{"compound": "B_Si + H near the Si4O5N2/Si(001) interface", "system": "3.5 angstroms inside the silicon from interface 1", "method": "HSE06", "remark": "one site in one model; not checked against measurements", "binding energy (positive if bound) relative to interstitial H 5.5 Å into the Si (Fermi level at the VBM of Si) [eV]": 1.07, "binding energy (positive if bound) relative to interstitial H 5.5 Å into the Si (Fermi level at mid-gap of Si) [eV]": 1.07, "binding energy (positive if bound) relative to interstitial H 5.5 Å into the Si (Fermi level at the CBM of Si) [eV]": 0.48}